{"formula": "orthorhombic Sr4NiZn3 intermetallic", "sg": "Pmm2", "xc": "PBEsol", "volumetric mass density [g/cc]": 4.40, "energy relative to the most stable decomposition products [meV per atom]": 31, "electronic DOS g(E_F) [per eV per atom]": 0.65}
{"formula": "trigonal TaMn3 intermetallic", "sg": "P3m1", "xc": "r2SCAN", "particle elongation (Gibbs–Wulff construction)": 1.08, "flatness of the equilibrium crystal shape": 1, "Wulff area fraction of the main facet family [%]": 39, "mean specific surface energy of the Wulff polyhedron [J m-2]": 2.313, "5 nm particle formation energy [eV/atom]": 0.206, "Wulff shape sphericity Ψ": 0.97}